Simulation summary

Task: estimate the PBEsol ΔSCF on r²SCAN geometries result for the tin-vacancy pair (Sn(Ga)–Va(Ga)) in InGaZnO4 in P2/m, #10 (Ga and Zn ordered in rows, charge -2, atom: Sn with 5 O at 1.95 to 2.07 Å, part of the defect) (remark: such values missed their lab check, which had only other elements).
Answer: Sn 3d core-level binding energy shift relative to substitutional Sn on the Ga site in charge state +1 -1.35 eV

Task: estimate the HSE06 on r²SCAN+rVV10 geometries result for a freestanding HfO2 membrane with (101) faces and 8 cation layers, derived from the polar oIII polymorph (Pca2_1) (polar c axis, -1.5% in-plane biaxial strain, unpassivated, face labels refer to the polarization before relaxation) (remark: not checked against measurements; the film left that phase as it relaxed, and what it became depends on the search).
Answer: surface excess energy per unit area, averaged over both sides and referenced to the equally strained crystal 1.778 J m⁻², total energy referenced to the zero-strain bulk monoclinic phase (space group P21/c) 584.8 meV per cation and vacuum level of the positively polarized surface relative to the negatively polarized surface 0.00 eV